Calculated properties

DFT (r2SCAN) run on BaHgCr₂O₈ [No. 148] finished: V_zz(Hg) = -1.21 ×10²¹ V/m², (V_xx − V_yy)/V_zz at the Hg site = 0.00
DFT (r2SCAN) run on RhIrCu [P4/nmm] finished: V_zz(Ir) = -1.11 ×10²¹ V/m², (V_xx − V_yy)/V_zz at the Ir site = 0.00, Ir quadrupolar coupling magnitude = 21.9 MHz, highest ν_NQR(Ir) = 11.0 MHz
DFT (r2SCAN) run on Ba₂SrOs₃O₁₂ [No. 166] finished: Ba 5p PDOS per atom integrated over occupied states = 5.9, centroid of the occupied Ba 5p PDOS (E_VBM = 0) = -12.36 eV, Os 5d PDOS per atom integrated over occupied states = 5.1, centroid of the occupied Os 5d PDOS (E_VBM = 0) = -5.40 eV, O 2p PDOS per atom integrated over occupied states = 4.9, centroid of the occupied O 2p PDOS (E_VBM = 0) = -4.24 eV
r2SCAN+rVV10 run on C₁₄H₁₈Cl₂HgN₂ [No. 117] finished: (V_xx − V_yy)/V_zz at the N site = 0.24, V_zz(Hg) = -28.8 ×10²¹ V/m², (V_xx − V_yy)/V_zz at the Hg site = 0.07
DFT (r2SCAN) run on HfTa₂Ir₉ [No. 123] finished: V_zz(Hf) = 2.49 ×10²¹ V/m², Hf quadrupolar coupling magnitude = 203 MHz, highest ν_NQR(Hf) = 43.4 MHz
DFT (r2SCAN) run on ZrOsAs [No. 189] finished: V_zz(Os) = 1.44 ×10²¹ V/m², (V_xx − V_yy)/V_zz at the Os site = 0.83
r2SCAN+rVV10 with HSE06 band edges run on Bi₂O₂Se(112) (I4/mmm)/SrAu₂O₄(101) (I4₁/a) heterojunction finished: conduction band offset of Bi₂O₂Se with respect to SrAu₂O₄ = -1.06 eV
r2SCAN+rVV10 run on La₆GeP₄ [No. 63] finished: magnetization M = 0.0 μB per atom
G₀W₀@PBE run on Na₂Ti₃O₇ [No. 11], structure relaxed at the r²SCAN level finished: calculated minimum direct band gap = 5.10 eV; vs experiment: optical gap = 3.7 eV (pristine, undoped, UV-vis diffuse reflectance)
DFT (r2SCAN) run on Rh₂PtInB [No. 123] finished: V_zz(B) = 0.01 ×10²¹ V/m²
r2SCAN + spin-orbit coupling run on epsilon-Fe₃C finished: m_L(Fe) with spins along the c direction = 0.065 μ_B, m_L(C) with spins along the c direction = -0.002 μ_B, iron orbital moment m_orb for S ∥ a = 0.059 μ_B, carbon orbital moment m_orb for S ∥ a = -0.002 μ_B
r2SCAN + spin-orbit coupling run on CsCuZrSe₃ [No. 63] (remark: The undoped crystal's own electrons and holes change the coefficient by 10 μV/K or more up to 10¹⁹ per cm³ at 600 K and up to 10¹⁹ at 900 K, and the second set's often at heavier doping and lower temperature too. Those values hang on the gap, and on giving electrons and holes the same relaxation time. r2SCAN usually makes a gap too narrow. HSE06 gives these bands a gap of 0.95 eV) finished: intrinsic thermopower at 900 K = 9 μV/K
r2SCAN with HSE06's shift run on amorphous Sb15S85 finished: calculated Tauc-plot optical bandgap = 2.158 eV, n at 1550 nm = 2.272
HSE06 + spin-orbit coupling run on AlTe [P63/mmc], holes finished: (S²σ/τ)_max at T = 900 K = 20 ×10¹⁰ W/(m K² s)
r2SCAN + spin-orbit coupling run on Mn3SbTe3 [P63/m] finished: magnetocrystalline anisotropy K = 1.95 MJ/m³, magnetic anisotropy ΔE = 0.77 meV per magnetic atom
DFT (r2SCAN) run on Sc3CuZn [Cmcm] finished: universal anisotropy = 0.29
r2SCAN + spin-orbit coupling run on MgMnV₄O₁₂ [No. 5] finished: magnetic anisotropy field H_K = 0.35 T, magnetic hardness parameter = 0.85
r2SCAN with HSE06 band edges run on InGaN₂ [No. 26], iron on the gallium site, in equilibrium with the host's decomposition products finished: E_form at the VBM (q = +3) = -0.40 eV, E_form at the VBM (q = +2) = -0.42 eV, E_form at the VBM (q = +1) = -0.18 eV
DFT (r2SCAN) run on Ti₂Ir₂Sn [No. 127] finished: Ir quadrupolar coupling magnitude = 214 MHz, highest ν_NQR(Ir) = 114 MHz
r2SCAN with HSE06 band edges run on Sr₃Sc₂O₆ [No. 139], magnesium on the scandium site, in the growth regime where the defect forms most readily finished: E_form at the VBM (q = 0) = 1.09 eV
r2SCAN+rVV10 run on AuGaBr₅ [No. 15] finished: V_zz(Au) = -12.4 ×10²¹ V/m², (V_xx − V_yy)/V_zz at the Au site = 0.97, Au quadrupolar coupling magnitude = 164 MHz, highest ν_NQR(Au) = 94.2 MHz
DFT (r2SCAN) run on CaIrPdGe₂ [No. 119] finished: Ir quadrupolar coupling magnitude = 187 MHz, highest ν_NQR(Ir) = 93.4 MHz
r2SCAN + spin-orbit coupling run on Fe2Co5 [C2/m] finished: m_orb(Fe) for M ∥ b = 0.052 μ_B, m_orb(Fe) for M ∥ [0.21 0 1] = 0.052 μ_B
DFT (r2SCAN) run on Zr₃Pt₂AuZn₃ [No. 189] finished: V_zz(Pt) = 38.0 ×10²¹ V/m², (V_xx − V_yy)/V_zz at the Pt site = 0.00